compound; symmetry; method; result
Ba2Pt3ZnSn4; P-4m2, No. 115; r2SCAN meta-GGA; "nearest neighbours (Pt–Sn) 2.71 Å; nearest neighbours (Zn–Sn) 2.75 Å; nearest neighbours (Ba–Pt) 3.56 Å"
NiCu3; Pmmm; r2SCAN meta-GGA; resistivity times mean free path along worst axis 9.00 ×10⁻¹⁶ Ω m²